Calculated properties

According to PET-OMat-S (machine-learned potential), tetragonal mercury zinc lead arsenide (HgZnPb₂As₄) in No. 82 (remark: without LO-TO splitting) has a top zone-centre optical mode of 203 cm-1.
At the DFT-r2SCAN level, rhombohedral vanadium indium oxide (VInO₃) in No. 148 (remark: without LO-TO splitting) shows a top zone-centre optical mode of 636 cm-1.
At the PET-OMAD-S (machine-learned potential) level, monoclinic lanthanum yttrium iron silicide (La₂YFe₃Si₆) in No. 12 (+3.38% shear strain between [100] and [010]) (remark: without LO-TO splitting) shows a top zone-centre optical mode of 404 cm-1.
At the DFT-HSE06 level, trigonal CuAlSe₂ (copper aluminum diselenide) in No. 156 (remark: without LO-TO splitting) shows a top zone-centre optical mode of 442 cm-1.
According to DFT-HSE06, monoclinic intermetallic AgZnBi in No. 12 (remark: without LO-TO splitting) has a top zone-centre optical mode of 156 cm-1.
At the DFT-r2SCAN level, sinoite (disilicon dinitride oxide) (-1% uniaxial strain along [001]) (remark: without LO-TO splitting) shows a top zone-centre optical mode of 1086 cm-1.
According to HSE12s, hexagonal MoAs₂ (molybdenum diarsenide) in No. 194 (remark: without LO-TO splitting) has a top zone-centre optical mode of 393 cm-1.
According to MACE-MPA-0 (machine-learned potential), K2SrMgBi2 in P-4m2 (remark: without LO-TO splitting) has a top zone-centre optical mode of 168 cm-1.
According to MACE-MPA-0+D3(BJ) (machine-learned potential), trigonal cesium tin gallium chloride (CsSnGaCl₆) in No. 149 (remark: without LO-TO splitting) has a top zone-centre optical mode of 276 cm-1.
At the DFT-HSE06 level, monoclinic intermetallic CdCuAg₄ in No. 12 (remark: without LO-TO splitting) shows a top zone-centre optical mode of 165 cm-1.
According to DFT-HSE06, tetragonal MgIn₂GeN₄ in No. 121 (-1.5% biaxial strain in the (100) plane, other dimensions held) (remark: without LO-TO splitting) has a top zone-centre optical mode of 738 cm-1.
At the HSE06+D3 level, trigonal calcium aluminum selenide (Ca₂Al₂Se₅) in No. 164 (remark: without LO-TO splitting) shows a top zone-centre optical mode of 477 cm-1.